Computed values

Calculations on the reaction RhCp(CO)2* → Rh(CO)2* + (Cp)* on Rh(111) precovered with 5.1 H per nm² (surface cell area 1.57 nm²) with optB88-vdW//rev-vdW-DF2 (remark: the same calculation in rev-vdW-DF2 missed its lab check on clean surfaces' barriers; only an estimate, as no saddle converged; DFT didn't follow the whole path; the clean surface's value is doubtful; it binds differently on the clean surface) yield a coverage-induced shift of the transition-state energy from its clean-surface value, both relative to the gas phase of 0.17 eV.